DFT results

We ran DFT-r2SCAN on Cr1 Lu2 O6 (P4$_{2}$/nnm) and found that its net magnetization is 0.00 μB/atom.
We ran r2SCAN+rVV10 on ordered W$_{0.5}$Mo$_{0.5}$S$_{2}$ (P$\bar{6}$m2) (remark: without LO-TO splitting) and found that its highest Γ-point phonon frequency is 472 cm⁻¹.